Calculated properties

Crystal & Symmetry & System & Theory & Remark & Result \\
\hline
substitutional defect F_Se in an unsupported 2H-WSe2 sheet one monolayer thick & - & - & rev-vdW-DF2 & not checked against measurements & neutral defect formation energy referenced to F2 gas and solid Se -0.41 eV \\
CH3 adsorbed on bare CoSi2(111), ending in a Si-Co-Si trilayer & - & coverage 0.91 per nm², intact & vdW-DF2 & - & closest bonding distance of adsorbate C to surface Si 1.92 angstrom \\
reaction Ru(C2H5)Cp(CO)2* → RuCp(CO)2* + C2H5* on Ru(0001) precovered with 10.1 O per nm² & - & supercell area of 1.59 nm² & r²SCAN+rVV10//rev-vdW-DF2 & the same calculation in rev-vdW-DF2 missed its lab check on clean surfaces' barriers & energy barrier for the surface reaction from the adsorbed initial state 1.06 eV \\
Al3Pd2 & P-3m1, #164 & point defect Pd_Al, Al 1a site & DFT-r2SCAN & - & relaxation volume in a 180-site supercell 2.8 Å^3; shortest defect–Pd distance 2.65 angstrom; off-centre displacement of the Pd defect atom from its site 0.31 angstrom; Bader net charge of the palladium atom forming the defect -0.59 e \\
free pair of neutral sodium and cesium atoms & - & lowest-lying state found, unrestricted orbitals & scalar-relativistic CCSD(T) & unlike r2SCAN's & net number of unpaired spins at a separation of 0.6 Å 0.00 \\
HF2⁻-induced splitting of the Si–N bond of the water-solvated silicon nitride cluster Si(NH2)F2-N(SiH3)2 & - & 3 extra explicit H2O, [etchant] = 1 M, associative pathway & ωB97M-V/C-PCM//B3LYP-D4 & this method missed its lab check & relative free energy of the product complex (PC) at 25 °C, with the sum of the isolated reactants set to zero -98.5 kJ/mol \\
(0001) LaF3 & - & reaction La* + pyridine(g) → La(py)* (py = pyridine) at a top La atom (originally bonded to 9 F), 1.33 nm² supercell & RPBE//r²SCAN+rVV10 & not checked against measurements & ΔE_uptake of the ligand -0.19 eV \\
atomic Cl adsorbed on Si-terminated tetragonal MoSi2(112) precovered with 4.8 Cl per nm² & - & supercell area of 1.24 nm² & rev-vdW-DF2 & the surface itself rearranges; the layer rearranges into a higher form than its reference, and a lower one may exist & shortest interfacial Cl–Si bond, adsorbate Cl to surface Si 2.09 angstrom \\
amorphous HfO2 with 6.7 OH per 100 Å² of surface & - & C6H6 adsorbed, 1.19 nm² supercell, gas pressure 10 Pa & transition-state theory on r²SCAN+rVV10 & not checked against measurements; one patch of a glass that a learned potential made & log10 θ_mol,eq (fractional, non-reactive) at 250 °C -4.7 \\
Au & Fm-3m & Zr on Au's site & r²SCAN + defect scattering theory & - & specific residual resistivity (dilute limit) 11.6 μΩ cm per at.% \\
bromellite (beryllia) & - & point defect As_O, charge state -1, free-carrier scattering neglected, defect concentration 1 × 10²⁰ cm⁻³, T = 300 K, RTA & HSE06 (partly with r²SCAN force constants) + T-matrix and Boltzmann transport & the same calculation in r2SCAN missed its lab check on dopants that give free carriers; the defect's scattering is probably a little low; the change in the bonds probably reaches beyond the atoms calculated & frequency below which phonons carry 50% of the heat 9.5 THz; MFP below which phonons contribute 50% of the lattice thermal conductivity 34 nm \\
the gas-phase reaction HfCl3(NH2) → HfCl3 + NH2 & - & - & CCSD(T)//PBE0-D3(BJ) & not checked against measurements & enthalpy of bond dissociation at 298 K 446.1 kJ/mol \\
cluster of 6 Ir atoms on Si(111) with each top Si atom bonded to one CH3 & - & - & r²SCAN+rVV10 & this method missed its lab check; reactions weren't searched for, so a lower one may exist & ΔE (surface-bond-breaking vs lowest-energy intact configuration) -3.36 eV \\
2H-molybdenum ditelluride & - & point defect Sb_Mo & DFT-HSE06 & - & nearest-neighbour Sb–Te distance, charge state +1 2.79 angstrom; magnitude of the Sb displacement from its lattice site for defect charge +1 0.82 angstrom; nearest-neighbour Sb–Te distance, charge state 0 2.78 angstrom; magnitude of the Sb displacement from its lattice site for defect charge 0 0.79 angstrom; nearest-neighbour Sb–Te distance, charge state -1 2.82 angstrom; magnitude of the Sb displacement from its lattice site for defect charge -1 0.50 angstrom \\
Σ65 (970)[001] symmetric tilt grain boundary in bcc Ta & - & - & LAK + Landauer transport & the same calculation in r2SCAN missed its lab check & specific resistance 0.551 fΩ m²; mean electron reflection probability 47.5 %; area-normalized Landauer conductance 0.8607 ×10¹⁵ S/m² \\
water-solvated [MoO2(C3H3O4)(OH)(H2O)] complex & - & octahedral, singlet, ligand bound by 2 carboxyl O, protonated at carboxyl O; ligand, in any protonation state: malonate & ωB97M-V/SMD//B3LYP-D4 with 12 explicit outer waters & - & total charge on the outer waters from IAO population analysis 0.20 e \\
ion-pair production in the gas phase (e + BF2(NH3) → BF(NH3)⁺ + F⁻ + e) & - & - & ωB97M-V//ωB97X-D3(BJ) & not checked against measurements & 0 K thermochemical threshold energy 9.31 eV \\
bilayer of MoSSe (S-Mo-Se from the bottom) on WSe2 with its upper layer shifted 1/6 of the cell's long diagonal from AbA AbA stacking & - & sites lettered from the bottom, anions in capitals, strained to a common lattice, AbA BcB is at 1/3 & r²SCAN+rVV10 & not checked against measurements & energy difference ΔE with respect to the AbA BcB stacking order 48.82 meV per unit cell; interlayer distance between facing atomic planes 3.519 angstrom; Δφ (electrostatic potential in vacuum, above minus below) 636.0 mV \\
Ti-substituted Pca2₁ HfO2, 6.25% of cation sites & - & (111) film, 0% biaxial strain, one Hf30Ti2O64 SQS & r²SCAN+rVV10 & not checked against measurements & lattice constant a 5.224 angstrom; cell parameter b 4.996 angstrom; c-axis lattice constant 5.027 angstrom \\
CF2 on the bare (111) surface of bixbyite In2O3 & - & adsorbed as the whole molecule, 0.56 per square nanometre & RPBE-D3//r²SCAN+rVV10 & not checked against measurements; electrons probably enter the slab's conduction band, so it's sensitive to the cell and method; a lower structure may have been missed; a bond of the surface opens & adsorption energy, defined as E(adsorbate/surface) − E(surface) − E(free adsorbate) -2.74 eV \\
gaseous TiBr3⁺ & - & singlet, cation of: titanium tribromide & ωB97X-D3(BJ) & - & zero-point energy 0.095 eV \\
neutral aqueous hydrolysis of Si(SiH3)3-H (a molecular model of silicon) at the Si–H bond & - & associative pathway in pure water, 3 extra explicit H2O & ωB97M-V/SMD//B3LYP-D4 & this method missed its lab check; in ωB97M-V/SMD it lies below a neighboring minimum, so is no barrier from that side & ΔG‡(TS1) relative to separated reactants (Si–O formation + 2 H transfers, 25 °C) 123.5 kJ/mol \\
Cu2O(100) (native Cu oxide model, 5.6 bridging OH/nm²) vs. a-SiO2 (4.1 OH/nm²) & - & initial uptake of MoCl5 after the inhibitor trimethoxy(propyl)silane (100 Pa; a full layer wherever it stays), P_prec = 10 Pa & transition-state theory on rev-vdW-DF2//r²SCAN+rVV10 (no better than guessing on published processes) & this method missed its lab check on sticking probabilities; first steps on ideal surfaces, not a film's selectivity; one patch of a glass that a learned potential made; the slab has a lower form; this approach missed its lab check on selectivity; uptake on SiO2 may be too low; uptake on oxidised Cu may be too high & decades of uptake selectivity, oxidised Cu over SiO2, at 250 °C 2.0; decades of uptake selectivity, oxidised Cu over SiO2, at 400 °C 2.5; decades of uptake selectivity, oxidised Cu over SiO2, at 550 °C 2.8 \\
wurtzite GaN & P63mc & B on Ga's site next to O on N's site, in its lowest form at each charge & DFT-r2SCAN & not checked against measurements & lowest principal elastic dipole moment at charge +1 and EF = Ev (positive sign: defect expands the lattice) -17.1 eV; intermediate principal double-force moment of the defect (elastic dipole, positive = expansive), charge +1, Fermi level at the top of the valence band -12.8 eV; P_max(q = +1, EF = E_VBM), largest eigenvalue of the elastic dipole tensor (positive = expansion) -0.3 eV \\
HBr adsorbed on α-cristobalite SiO2(101) with 4.9 single silanols per nm² & - & coverage 0.61 per nm², intact & RPA@PBEsol//r²SCAN+rVV10 & not checked against measurements & adsorption energy, defined as E(adsorbate/surface) − E(surface) − E(free adsorbate) -0.20 eV \\
gas-phase dissociation AlMe3(C2H4) → AlMe2(C2H4) + CH3 & - & - & PBE0-D3(BJ)//ωB97X-D3(BJ) & not checked against measurements & bond dissociation energy D_0 2.47 eV \\
amorphous InGaZnO4 & - & O atom (bonded to 1 In, 2 Ga and 1 Zn; 3.63 Å from the defect) at interstitial H (charge -1; as a hydroxyl; nearest metals Ga at 2.5 Å, Ga at 2.7 Å, In at 2.8 Å, Ga at 3.2 Å and Zn at 3.2 Å) & HSE06 on r²SCAN geometries & such values missed their lab check; a learned potential made the glass; it may ionize in a larger cell; metals trap two of the electrons, and in HSE06 such forms are almost never as stable as charge +1; includes a lasting rearrangement of the glass & electric quadrupole coupling constant C_Q of the O-17 nucleus -2.46 MHz \\
gas-phase ion-pair formation e⁻ + MoOCl(OMe) → MoOCl⁻ + OCH3⁺ (rearranged) + e⁻ & - & - & r²SCAN-D4//ωB97X-D3(BJ) & not checked against measurements; a ground state's spin is unsure & 0 K thermochemical threshold energy 10.17 eV \\
sublimation of Ga2Cl4H2 & - & molecular solid crystallizing in C2/c, primitive cell containing 2 formula units & r²SCAN-D4//rev-vdW-DF2 & the same calculation in rev-vdW-DF2 missed its lab check on differences between like compounds & electronic sublimation energy (no vibrational corrections) 81.9 kJ/mol; molar sublimation enthalpy Δ_subH_m(298 K) 76.8 kJ/mol; D4 dispersion correction to the static sublimation energy 41.8 kJ/mol \\
dissociation of Mo(cyclo[CCHCHCHCHCH])* into Mo* and cyclo[CCHCHCHCHCH]* on the Si-terminated Mo3Si(110) surface & - & - & optB88-vdW//rev-vdW-DF2 & this method puts whole depositions too far uphill & reaction energy E_rxn, non-interacting separate adsorbates 1.39 eV \\
In/P co-substituted rutile TiO2 (1 In and 1 P per 8 f.u., each replacing one Ti) & - & lowest-energy ordering found, stress-free Cm structure, ideal rutile setting with a ≤ b, clamped single-domain response at 0 K & DFT (LDA) & the same calculation in r2SCAN+rVV10 missed its lab check; the cell is polar, so this may be a frozen ferroelectric's response; undoped rutile TiO2 comes out much too soft & relative permittivity εr in the b direction from the D–E chord between ±1 MV/cm 104; induced dipole moment per unit volume along b at 1 MV/cm (dielectrically stiffer sense) 8.07 μC cm⁻²; ESD at 1 MV/cm along b (stiffer bias polarity) 3.85 J/cm³; P(1 MV/cm) − P(0) along the softer sense of b 10.12 μC cm⁻²; volumetric capacitive energy density at 1 MV cm⁻¹ along b, for the field sign giving the larger induced polarization 5.05 J/cm³ \\
copper (Cu) & Fm-3m, #225 & brittle cleavage along a (111) sheet of Cr solutes occupying Cu lattice sites, Γ_Cr = 4.52 nm⁻² (1 per 4 primitive 2D cells), cell charge q = 0, cleaved between atomic planes spaced by 2.06 Å & DFT-r2SCAN & this method missed its lab check & change in relaxed work of separation per Cr atom (bulk-to-surface segregation energy, negative if embrittling) -0.08 eV; change in relaxed work of separation ΔW_sep/W_sep,0 relative to the pure crystal -1.8 % \\